Simulation summary

clean (100)-oriented TiN surface, reaction [C2H6N]* + MoCp2H2 → H* + [C2H6N]MoH(C5H5)2 (MoCp2H2 = bis(cyclopentadienyl)dihydridomolybdenum) at a full inhibitor layer of bis(dimethylamino)dimethylsilane (bound by SiMe2(NMe2)2 → SiC4H12N* + C2H6N*; 1.1 per nm²), 1.78 nm² cell by r2SCAN+rVV10 (remark: not checked against measurements) => reaction energy from the separated reactants to the separated products 1.41 eV
borophosphosilicate glass (Si<sub>28</sub>B<sub>6</sub>P<sub>4</sub>O<sub>75</sub>, B:P:Si = 3:2:14), reaction B-O + NH3 → B-NH2 + H-O of one molecule with one B-O bond, lowest found in a search over such bonds by PBE0-D3(BJ) on r2SCAN+rVV10 geometries (remark: barely checked against measurements; the glass is a bond-switching model; probably about 0.2 eV too low, to judge by coupled cluster on molecules) => E<sub>TS</sub> (vs. free gas + empty glass) 0.12 eV
pair of neutral Cd and Ba atoms in vacuum, lowest electronic state found, classical scattering by the repulsive part of the potential, by centre-of-mass energy by scalar-relativistic LDA (remark: not checked against measurements) => transport cross section at 100 eV 5.61 Å², transport cross section at 300 eV 3.59 Å², transport cross section at 1000 eV 2.06 Å², transport cross section at 3000 eV 1.11 Å²
clean (001) surface of C54-type TiSi<sub>2</sub>, reaction Hf(NMe2)4 → C8H23HfN4* + H* (by C-H scission; Hf(NMe2)4 = tetrakis(dimethylamido)hafnium) at a full inhibitor layer of butanal (bound by butanal → C4H7O* + H*; 3.8 per nm²), less one molecule per cell,, 1.57 nm² cell, gas at 10 Pa by transition-state theory on rev-vdW-DF2//r2SCAN+rVV10 (remark: not checked against measurements; a product has no bond to the surface, and might desorb; assumes that the H is carried off; the inhibitors move aside, over an unknown barrier; the slab has a lower form; with estimated vibrations) => log10 of the net rate per site in s⁻¹ at 150 °C, for this reaction in the absence of competing ones -11.4, log10 of the net rate per site in s⁻¹ at 250 °C, for this reaction in the absence of competing ones -10.6, log10 of the net rate per site in s⁻¹ at 350 °C, for this reaction in the absence of competing ones -10.1